Computed values

formula; space group; case; method; remark; result
Cu2CdSiSe4; I-42m, tetragonal; -; GGA-PBEsol; -; ΔEf -0.36 eV/atom
RhNi2Al3; P-3m1, trigonal; -; HSE03; -; calculated E_gap 0.00 eV
TaNb2W2Ti; Cmmm, orthorhombic; -; PET-OMAD-S (machine-learned potential); -; "modulus of rigidity (Hill average) 31.94 GPa; Young's modulus (Voigt–Reuss–Hill average) 90.32 GPa; Hill-averaged Poisson ratio 0.414; isotropic aggregate VP 4.092 km s⁻¹; transverse sound velocity vt of the polycrystalline aggregate 1.568 km s⁻¹; elastic Debye temperature θD 207.3 K"
RbAgAsCl6; C2, monoclinic; with the lattice vectors of KAgAsCl6; GGA-PBEsol; without LO-TO splitting; highest phonon wavenumber at q = 0 (without LO–TO splitting) 289 cm-1